Simulation summary

crystal & symmetry & theory & result \\
\hline
Bi$_{6}$AuO$_{12}$ & R$\bar{3}$ & DFT (r2SCAN) & Bi 6s electron count per atom (filled states) 1.7; Bi 6s-band center vs. E$_{F}$ (occupied states) -8.28 eV; Bi 6p electron count per atom (filled states) 1.3; Bi 6p-band center vs. E$_{F}$ (occupied states) -3.76 eV; Au 5d electron count per atom (filled states) 8.2; Au 5d-band center vs. E$_{F}$ (occupied states) -5.59 eV \\
La$_{3}$GeSi & Pmmn & DFT (r2SCAN) & elastic constant C$_{44}$ 24.1 GPa; elastic constant C$_{55}$ 54.8 GPa; elastic constant C$_{66}$ 36.0 GPa \\